Calculated properties

| compound | case | method | remark | defect level (+1/0) above EV of a-Al2O3 [eV] |
|---|---|---|---|---|
| interstitial H near the interface of amorphous Al2O3 on amorphous SiO2 | 2.6 Å into the amorphous Al2O3 from interface 1, bonded to 1 O at charge +1, bonded to 2 Al at charge -1 | HISS | one site in one model; a metastable level in HSE06; includes a wider rearrangement of the stack; the H stays a proton, with its electrons on the stack's own atoms; the same calculation in HSE06 missed its lab check | 5.59 |